Within r2SCAN, HfNb4C5 (space group R-3m) is found to have a ΔHf of -0.81 eV/atom.